DFT-r2SCAN run on MoNbTaW (P4₂22, no. 93) finished: E_form = -0.12 eV/atom
vdW-DF-cx run on GeBi2S2Te2 (Imm2) finished: E_form = -0.20 eV/atom